DFT results

- orthorhombic lead chlorobromide (Cmmm): rev-vdW-DF2 hole effective mass (harmonic mean over directions) 1.171 m_0
- trigonal GaAl2Bi3 (P3m1): MGGAC hole effective mass (harmonic mean over directions) 0.052 m_0
- KAuCdSe2 (P2/c): PBEsol hole effective mass (harmonic mean over directions) 0.746 m_0, Hill shear modulus 7.17 GPa, VRH Young's modulus 19.33 GPa, Poisson's ratio (Hill) 0.348, polycrystalline longitudinal elastic wave velocity vl 2.256 km s⁻¹
- triclinic C4H5N3Se (P-1): rVV10 (remark: doubtful) hole effective mass (harmonic mean over directions) 3.907 m_0
- TlHBr2 (I4/mcm), +3% shear strain between [110] and [001]: TASK hole effective mass (harmonic mean over directions) 0.737 m_0
- orthorhombic BaSrHfS4 (Cmmm): PBEsol (remark: doubtful) hole effective mass (harmonic mean over directions) 0.821 m_0
- monoclinic BaAl2ZrO6 (P21/c): PBEsol hole effective mass (harmonic mean over directions) 1.410 m_0, Hill shear modulus 68.24 GPa, VRH Young's modulus 173.7 GPa, Poisson's ratio (Hill) 0.273, polycrystalline longitudinal elastic wave velocity vl 6.869 km s⁻¹
- triclinic C20F14N4 (P-1), pressurized to 3 GPa: r2SCAN+D3(BJ) (remark: doubtful) hole effective mass (harmonic mean over directions) 4.906 m_0
- monoclinic C14H12F4At2N2 (P21/c): HSE06+D3 (remark: doubtful: two programs disagree under rVV10) hole effective mass (harmonic mean over directions) 4.314 m_0
- Mg2HgZnTe4 (P3m1): PBEsol hole effective mass (harmonic mean over directions) 0.179 m_0, median optical excitation energy 4.036 eV
- orthorhombic WSO6 (Cmmm): PBEsol (remark: doubtful) hole effective mass (harmonic mean over directions) 2.497 m_0
- monoclinic CdBH5 (C2/c), (001) in-plane biaxial strain of -0.5%: r²SCAN hole effective mass (harmonic mean over directions) 0.924 m_0
- Mg2Hf2SnO8 (C2/m): PBEsol (remark: doubtful) hole effective mass (harmonic mean over directions) 2.230 m_0
- tetragonal Rb2TaSBr5 (I4mm), keeping the Cs2TaSBr5 lattice: r²SCAN (remark: doubtful) hole effective mass (harmonic mean over directions) 1.526 m_0
- tetragonal CaTaNO2 (P4/mmm): LDA (VWN) hole effective mass (harmonic mean over directions) 0.265 m_0
- tetragonal oxygen (P41212), pressurized to 2 GPa: rVV10 (remark: doubtful) hole effective mass (harmonic mean over directions) 3.166 m_0
- orthorhombic ordered Mg0.5Hg0.5Te (Pmn21), +0.75% [010] uniaxial strain: r²SCAN hole effective mass (harmonic mean over directions) 0.441 m_0, E(ε) − E(0) 0.225 meV/atom, σ (uniaxial, tension positive) 0.280 GPa
- monoclinic CaK2I4 (C2/m), keeping the CaTl2I4 lattice: PBEsol hole effective mass (harmonic mean over directions) 1.232 m_0, Hill shear modulus 7.07 GPa, VRH Young's modulus 18.03 GPa, Poisson's ratio (Hill) 0.275, polycrystalline longitudinal elastic wave velocity vl 2.472 km s⁻¹
- rhombohedral Sb2S2Se (R3m): v2-sregTM hole effective mass (harmonic mean over directions) 0.527 m_0
- rhombohedral Zn6SnSSe6 (R3m): TM hole effective mass (harmonic mean over directions) 2.176 m_0
- orthorhombic ordered Sc0.2Al0.8N (Imm2): PBEsol (remark: doubtful) hole effective mass (harmonic mean over directions) 1.511 m_0
- hydrogen bromide phase III: rev-vdW-DF2 hole effective mass (harmonic mean over directions) 1.179 m_0
- hexagonal zinc carbodiimide (P63/mmc): r²SCAN (remark: doubtful) hole effective mass (harmonic mean over directions) 1.048 m_0
- trigonal beryllium selenide (P-3m1), keeping the BeS lattice: LDA hole effective mass (harmonic mean over directions) 0.419 m_0